DFT results

formula	symmetry	case	theory	theoretical band-gap energy [eV]	measured
BaSr3Zn2	P4mm	-	HISS	0.00	-
Co3PtNi2	-	(100)-oriented film, film thickness ~11 Å, plane indexed on the ordered lattice, Pd replacing the outermost Ni atoms	hybrid DFT (HSE06)	0.00	-
CaAuCuGe2	I-4m2	-	HSE03	0.00	-
MgNb2S4	Pnnm	(001) surface, 6.7 Å film	DFT (LDA)	0.00	-
(001) hafnium monoboride surface	Cmcm	film thickness 11.2 Å	HISS	0.00	bulk HfB (phase not stated): band gap = 0 eV (a metal, no gap)
Ni2CuIn	I4/mmm	-	PBEsol+DMFT	0.00	-
Fr2NaAlCl6	Fm-3m	-	sX-LDA	4.74	-
(001) SrMg2Rh surface	Cmcm	film thickness 12.0 Å	r2SCAN+SOC	0.00	-
(10-10) MnCuGa surface	P63/mmc	film thickness 10.6 Å	DFT (LDA)	0.00	-
In5AsSb4	Imm2	-	HISS	0.44	-
Sc4FeGa	-	(010)-oriented film, film thickness ~12 Å, plane indexed on the ordered lattice, Hf replacing the outermost Sc atoms	DFT (r2SCAN)	0.00	-
(010) Hf2ZrCoCu2Al3 surface	Amm2	film thickness 5.6 Å	DFT (r2SCAN)	0.00	-
ZrTi3Nb3	-	(001)-oriented film, film thickness ~15 Å, plane indexed on the ordered lattice, Sc replacing the outermost Zr atoms	HSE12s	0.00	-
KNCO	R3m	-	DFT-PBEsol	4.43	-
Nb4Ni	Fmmm	-	vdW-DF-cx	0.00	-
(110) Ca2NiCuSn4 surface	Amm2	film thickness 7.8 Å	hybrid DFT (HSE06)	0.00	-